Computed values

We ran r2SCAN meta-GGA on Ca3Mg2In (space group P-3m1) and found that its magnetization M is 0.0 μB per atom.
We ran r2SCAN meta-GGA on P2 Pd7 Zn1 (space group I4/mmm) and found that its K$_{0}$ is 172 GPa.
We ran r2SCAN meta-GGA on Au2 Li3 Mg1 (space group C2/m) and found that its rigidity modulus is 19 GPa and its modulus of elasticity is 51 GPa.
We ran HSE06 hybrid DFT on sodium gallate (space group Pna2$_{1}$) and found that its formation energy per atom is -1.9 eV/atom.
We ran ensemble Monte Carlo (on r2SCAN's valleys corrected by HSE06) on magnesium thiogallate (space group R$\bar{3}$m) and found that its percentage fall in electron velocity from its maximum on doubling the field is 22 %, its maximum electron drift velocity is 1.709 10⁷ cm/s, its field strength at which the electron drift velocity rises to 90% of its maximum is 67 kV/cm, its longitudinal electron mobility (∥ E, Monte Carlo) is 360 cm² V⁻¹ s⁻¹, its electric field at peak electron drift velocity is 93 kV/cm and its average carrier energy for electrons under a 100 kV/cm applied field is 0.251 eV.
When Ca2 O3 Zn1 (space group P$\bar{3}$m1) is calculated with r2SCAN meta-GGA, the formation energy per atom is -2.6 eV/atom.
We ran r2SCAN meta-GGA on the (100) surface of Ga5 O12 Sc3 (space group Pm) and found that its γ$_{surf}$ is 0.7 J/m^2.
When α-Bi2O3 (space group P21/c) is calculated with r2SCAN+rVV10, the r2SCAN-BTE κ$_{l}$ ∥ a at 300 K is 2.39 W/(m·K), the b-axis lattice thermal conductivity at 300 K from the Boltzmann transport equation with r2SCAN is 1.70 W/(m·K), the c-axis lattice thermal conductivity at 300 K from the Boltzmann transport equation with r2SCAN is 2.18 W/(m·K), the r2SCAN BTE mean free path Λ$_{50}$ at 50% thermal conductivity accumulation at 300 K is 17.7 nm, the lattice contribution to the thermal conductivity at 300 K (directional average, single isotope per element, r2SCAN + BTE) is 2.13 W/(m·K) and the four-phonon scattering fraction for heat-carrying modes at 300 K from the Boltzmann transport equation with r2SCAN is 9.2 %.